DFT results

In₂CS in P4̄m2, tetragonal by DFT-r2SCAN => bulk elastic modulus 87 GPa
CaLa₄Te₅ in I4/mmm, tetragonal by DFT-PBEsol => bulk elastic modulus 57 GPa
PdAuNiSn₂ in P3m1, trigonal by DFT-PBEsol => bulk elastic modulus 124 GPa
Y₃ZnGa₂ in P3̄m1, trigonal by PET-MAD-S 1.6 (machine-learned potential) => bulk elastic modulus 62 GPa
Ta₂Mo₅ in R3̄m, rhombohedral by EAM (force field) => bulk elastic modulus 242 GPa
TiMo₂ in I4/mmm, tetragonal by EAM (force field) => bulk elastic modulus 201 GPa
Sr₂ZnO₂I₂ in I4/mmm, tetragonal by rVV10 => bulk elastic modulus 36 GPa
V₂WGe₆ in C222, orthorhombic by MACE-MPA-0 (machine-learned potential) => bulk elastic modulus 167 GPa